Calculated properties

hydroxylated α-Al2O3(0001), with 15.3 bridging OH per nm², band of the bend of OH bonded to two Al (the 3rd highest in wavenumber of 7 such; one mode per cell) at the reacting site before the step O-H* + (O)2MoF4* → (O)3MoF3* + HF (earlier: MoF6 binds at O-H and loses F as HF, then the grafted group loses F as HF to another O-H), 1.4 nm² cell by rev-vdW-DF2 (remark: not checked against measurements) => surface-normal component of the infrared intensity per cell 16 km/mol
hexagonal WC (tungsten carbide) [P-6m2], V solute, rich limits from the elemental reference phases or the onset of spontaneous vacancy formation, neglecting secondary compound phases by r2SCAN (remark: not checked against measurements) => activation energy for interstitial diffusion at equilibrium under W-rich conditions, referenced to the most stable site 10.74 eV, activation energy for interstitial diffusion at equilibrium under C-rich conditions, referenced to the most stable site 11.21 eV
NiAl [Pm-3m], V migration by the vacancy mechanism, on Al's site, paired with a vacancy of Al by r2SCAN (remark: this method missed its lab check) => diffusion activation energy at constant vacancy concentration 2.03 eV
one additional H atom incorporated in an amorphous W64B20N16 matrix, average over simulation cells, zero-point energy not included by RPBE on rescaled r2SCAN geometries (remark: not checked against measurements; for H in metallic glasses such barriers are mostly above the measured ones; a learned potential made the glass) => E_a,perm (per atom, vs. H2 gas) 0.95 eV, diffusion energy barrier 0.87 eV